- Ti4Fe5Ga intermetallic in #123, (110) surface, 6.2 Å thick film: r2SCAN+rVV10 (remark: doubtful: it includes the strain energy of another functional's geometry) surface energy 2.4 J/m2